formula, symmetry, system, lab value, functional, remark, result
Ca₃NSb, Pm3̄m, under 3 GPa pressure, -, GW (G0W0 from PBE), -, computed direct band gap 0.877 eV
LiPtH, P4/mmm, -, -, HSE06, -, DOS near EF (about ±0.2 eV) 0.124 states/eV per atom; GH 54.39 GPa; aggregate Young's modulus Y (VRH) 140.1 GPa; elastic constant C11 361.4 GPa; elastic constant C12 94.31 GPa; elastic constant C13 35.23 GPa
Ta₂CrRu, P4/mmm, -, -, HSE06, -, elastic constant C13 141.8 GPa; elastic constant C33 511.3 GPa; elastic constant C44 98.88 GPa; isotropic Poisson ratio (VRH) 0.291; longitudinal wave speed cL in a polycrystal 5.537 km s⁻¹; S-wave velocity of the polycrystalline material 3.006 km s⁻¹
CdSnSe₂, P4/mmm, -, -, BEEF-vdW, -, cell volume per atom 26.5 A^3/atom
SrAu₂In₅, C2/m, -, -, r2SCAN, -, Debye characteristic temperature from elastic data 175.9 K
TiSn2O6, P-31m, on the lattice of ZrSn2O6, -, PBEsol, doubtful: two programs disagree under PBEsol, softest optical mode frequency at q = 0 (negative if unstable) -29.52 cm-1
Cd2BeSeTe2, P3m1, -, -, r2SCAN, -, formation energy -0.56 eV atom⁻¹
Sc2HfN3, Immm, -, -, r2SCAN, -, formation energy -2.18 eV atom⁻¹
LiYTe₂, I4₁/amd, -, -, PBEsol, -, Debye characteristic temperature from elastic data 238.8 K
Rb₂In₂PbSn, P4mm, -, -, PBEsol, -, formation energy -0.22 eV atom⁻¹
ordered Si₀.₅Ge₀.₁Sn₀.₄, R3m, -, -, PBEsol, -, elastic constant C33 132.1 GPa; elastic constant C44 34.18 GPa; isotropic Poisson ratio (VRH) 0.248; calculated Vickers hardness (empirical relation) 5.822 GPa; longitudinal wave speed cL in a polycrystal 5.097 km s⁻¹; S-wave velocity of the polycrystalline material 2.949 km s⁻¹
Hg₄Cu, I4/mmm, -, -, optB88-vdW, doubtful: it relaxed to a cell whose proportions differ from the given one's by over 8%, cell volume per atom 20.7 A^3/atom
CaSnSe₂, R3̄m, -, -, PBEsol, doubtful, "relative permittivity εr (electronic contribution, averaged over directions) 10.02; isotropically averaged refractive index n(λ → ∞) 3.166"
Ge₃C, P3̄m1, -, -, PBEsol, -, formation energy 0.54 eV atom⁻¹
zinc-blende strontium oxide, -, -, "SrO (halite, Fm-3m): bulk modulus 91 GPa (298 K, isothermal)", AFQMC, -, compression modulus 65 GPa
GaAlS₃, Cc, "+1.5% strain along the [001] axis, no transverse cell relaxation", -, PBEsol, -, computed direct band gap 2.122 eV